DFT results

- ordered Bi2Se1.5Te1.5 (Pm, No. 6): PBE+D3(BJ) volume per atom 30.5 Å^3/atom